DFT (LDA) gives L12 MnNi3 (space group Pm-3m) (+1.6% biaxial strain in the (001) plane, other dimensions held) a net magnetic moment μ of 1.11 Bohr magnetons per atom. In the lab, unstrained Ni0.75Mn0.25 (Pm-3m) shows a saturation moment per atom of 1.02 μB (atomically ordered).
DFT-PBEsol predicts that FeNi4 (space group Immm) (+3% biaxial strain in the (100) plane, other dimensions held) has a net magnetic moment μ of 1.05 Bohr magnetons per atom. In experiments on unstrained FeNi4 (fcc, Fm-3m), the saturation moment per atom is 1 μB (0 K).
rVV10 gives intermetallic VFe4 (space group I4/mmm, tetragonal) (remark: doubtful) a net magnetic moment μ of 1.52 Bohr magnetons per atom.
PBEsol+SOC gives iron nickel mercury nitride (FeNi2HgN) (space group P4/mmm, tetragonal) a net magnetic moment μ of 0.43 Bohr magnetons per atom.